orthorhombic ordered HfSi0.5Ge0.5 [Pmn21] by OFR2 → mean atomic volume 17.2 Å³/atom
half-Heusler HfIrBi by r2SCAN+rVV10 → mean atomic volume 21.8 Å³/atom
tetragonal ordered AlP0.75As0.25 [P-4m2], +0.8% strain applied along the [100] axis by GFN1-xTB (tight binding) → mean atomic volume 21.5 Å³/atom
trigonal Mg3Cu3S4Te2 [P3m1] by MACE-MPA-0 (machine-learned potential) → mean atomic volume 23.4 Å³/atom
trigonal Zr3S2Se4 [P3m1] by rVV10 → mean atomic volume 25.0 Å³/atom
hexagonal AuZn5 [P-62m], under 10 GPa pressure by LDA → mean atomic volume 13.0 Å³/atom
2H-niobium disulfide by rVV10 → mean atomic volume 19.7 Å³/atom
Fe3GaAl2 [P4/mmm] by HSE06 (remark: doubtful: it relaxed to a cell whose proportions differ from the given one's by over 8%) → mean atomic volume 13.6 Å³/atom